gas-phase silylation Rh(C2H4)2(acac) + Si2H6 → Rh(C2H4)2(SiH3) + SiH3OC(CH3)(CHC(CH3)(O)), acac: acetylacetonate by r2SCAN-D4//ωB97X-D3(BJ) (remark: not checked against measurements) → reaction enthalpy ΔHr (298 K) 37.2 kJ/mol